Simulation summary

1. GaIn₂Mg₆ (space group #189): r2SCAN meta-GGA perceptual lightness L* 91, CIELAB a* -1, colour coordinate b* -1, metric chroma C*ab 2
2. TlCs₄I₅ (space group #79): r²SCAN+rVV10 basal-plane hole effective mass 42 m_e, effective hole mass along the crystallographic c axis 0.93 m_e
3. Ba₂O₅S (space group #12): r2SCAN meta-GGA ⟨V_Bader⟩(Ba) 26.1 Å³, ⟨V_Bader⟩(S) 3.6 Å³, ⟨V_Bader⟩(O) 17.0 Å³
4. Sn₃PtNi₂La₃ (space group #189): r2SCAN meta-GGA bulk elastic modulus 90 GPa
5. Na2AcNpO6 (space group P21/c): r2SCAN meta-GGA distance between the nearest neptunium and oxygen atoms 2.00 Å, distance between the nearest sodium and oxygen atoms 2.34 Å, distance between the nearest actinium and oxygen atoms 2.44 Å
6. AgCrP2O7 (space group P21/c): r²SCAN+U CBM effective mass 4.50 m_e
7. VAg₃SeS₃ (space group #160): r²SCAN with spin–orbit coupling electronic band gap at the r2SCAN+SOC level 0.84 eV
8. C₃H₈O₆P₂Zn (space group #14): r²SCAN+rVV10 density-of-states mass md* for holes 4.9 m_e, VB effective density of states at 300 K 2.8e+20 cm⁻³, E(VB) − E(VB−1) 0.00 eV
9. ZnAu₂IrSc₄ (space group #166): r2SCAN meta-GGA Sc 3d projected DOS at the Fermi level (states/eV per Sc atom) 0.73, Ir 5d projected DOS at the Fermi level (states/eV per Ir atom) 0.27, Au 5d projected DOS at the Fermi level (states/eV per Au atom) 0.12, Zn 3d projected DOS at the Fermi level (states/eV per Zn atom) 0.012
10. K₃SbSeS₃ (space group #161): r²SCAN with spin–orbit coupling electronic band gap at the r2SCAN+SOC level 2.37 eV
11. Tl4TeSe (space group P21/m): r²SCAN+rVV10 mean net atomic charge of Tl from Bader analysis 0.40 e, mean net atomic charge of Te from Bader analysis -0.72 e, mean net atomic charge of Se from Bader analysis -0.89 e
12. Cu₃RhMg₂ (space group #166): r2SCAN meta-GGA interband part of Im ε(ω) at a photon energy of 0.5 eV 54, interband part of Im ε(ω) at a photon energy of 0.75 eV 36, interband part of Im ε(ω) at a photon energy of 1 eV 27, interband part of Im ε(ω) at a photon energy of 1.25 eV 37, interband part of Im ε(ω) at a photon energy of 1.5 eV 33, interband part of Im ε(ω) at a photon energy of 2 eV 23
13. Rb2VSe2S (space group C2/m): r²SCAN+rVV10 density of states effective mass for electrons 2.7 m_e, Nc at 300 K 1.1e+20 cm⁻³, energy separation between the two lowest conduction bands 0.47 eV, effective mass of holes 4.4 m_e, density-of-states mass md* for holes 8.6 m_e, VB effective density of states at 300 K 6.3e+20 cm⁻³
14. FeTl₂Cl₂F₂ (space group #12): r²SCAN+U+rVV10 density-of-states mass md* for holes 22 m_e, VB effective density of states at 300 K 2.6e+21 cm⁻³, spacing between the uppermost valence band and the next one of like spin 0.70 eV
15. double perovskite TiCoPr₂O₆: r²SCAN+U absolute value of the nuclear quadrupole coupling constant of titanium 4.60 MHz, position of the highest-frequency peak in the titanium NQR spectrum 0.915 MHz
16. La4GaNTe (space group Cmcm): r²SCAN+rVV10 net spin moment with SOC 0.21 μB per formula unit
17. Sr2Ni2Sn2N (space group C2/m): r2SCAN meta-GGA density of states at the Fermi level with spin-orbit coupling 0.46 per eV per atom
18. Cu₂Bi₅Cs₃S₁₀ (space group #58): r²SCAN+rVV10 modulus of rigidity 19.8 GPa, elastic modulus (E) 50.0 GPa, Poisson ratio 0.26, volumetric mass density 5.74 g/cm³, inverse volume compressibility 33.9 GPa, A^U 0.45
19. InLiNa₂Sb₂ (space group #72): r²SCAN+rVV10 shifted to the HSE06 gap refractive index along the a axis at 589 nm 4.17, n (E ∥ b, λ = 589 nm) 3.99, real part of the refractive index for E ∥ c at 589 nm 4.98
20. C16H11BrO (space group Pc): r²SCAN+rVV10 mean net atomic charge of C from Bader analysis 0.03 e, mean net atomic charge of H from Bader analysis 0.07 e, mean net atomic charge of O from Bader analysis -1.21 e, mean net atomic charge of Br from Bader analysis -0.09 e
21. Ag6AlSb (space group P4/mmm): r2SCAN meta-GGA absolute value of the nuclear quadrupole coupling constant of antimony 53.5 MHz, position of the highest-frequency peak in the antimony NQR spectrum 16.1 MHz
22. Cs2PaI5Br (space group I4mm): r²SCAN+rVV10 shifted to the HSE06 gap long-wavelength refractive index 1.85, clamped-ion dielectric permittivity ε(∞) 3.42, refractive index at 589 nm 1.89, Δn(λ → ∞) 0.016, birefringence Δn at 589 nm 0.018, Abbe no. 30
23. KCsPo (space group #129): r²SCAN+rVV10 shifted to the HSE06 gap theoretical optical absorption onset relative to Eg 0.15 eV, absorption threshold for vertical transitions at α = 10 μm⁻¹ 3.25 eV, linear absorption coefficient (direct transitions, 589 nm) 0.00 per μm, ideal PCE at 0.5 μm absorber thickness (direct transitions only) 14.0 %
24. MoVNb₁₄ (space group #123): r2SCAN meta-GGA mean atomic volume 18 Å³ per atom
25. Ti₄Hf₂N₃S₃ (space group #15): HSE06 hybrid DFT theoretical band gap 0.0 eV
26. CrHf₆As₂ (space group #189): r²SCAN with spin–orbit coupling orbital moment μL of Cr for b-axis magnetisation -0.106 μ_B, μ_orb of Cr (spins ∥ [210]) -0.104 μ_B
27. Pt₂IrRh₅ (space group #139), 193Ir Mössbauer spectrum: r2SCAN meta-GGA iridium isomer shift referenced to metallic iridium 0.76 mm/s
28. InZnNbMg (space group #47): r2SCAN meta-GGA plasma energy 4.14 eV, root mean square (RMS) electron velocity on the Fermi surface 6.23 ×10⁵ m/s, ρλ 20.4 ×10⁻¹⁶ Ω m², ωp,min 4.00 eV, maximum plasma frequency 4.39 eV, ρ0λ along the best axis 19.0 ×10⁻¹⁶ Ω m²
29. PbPd₂Ho₂ (space group #127): r2SCAN meta-GGA elastic stiffness C11 138 GPa, elastic stiffness C12 72.0 GPa, elastic stiffness C13 74.4 GPa, elastic stiffness C33 124 GPa, elastic stiffness C44 35.4 GPa, elastic stiffness C66 33.3 GPa
30. alpha-BBO: r²SCAN with spin–orbit coupling electronic band gap at the r2SCAN+SOC level 5.07 eV; vs experiment: BaB2O4 (R3c): band gap = 6.2 eV (direct)
31. Mo₂OCl₈ (space group #12): HSE06 hybrid DFT maximum absolute local magnetic moment on Mo (atomic-sphere integration) 0.51 μ_B, maximum absolute local magnetic moment on O (atomic-sphere integration) 0.21 μ_B
32. Sr2Pt2In3Sn (space group Cm): r2SCAN meta-GGA theoretical band gap including spin-orbit coupling 0.00 eV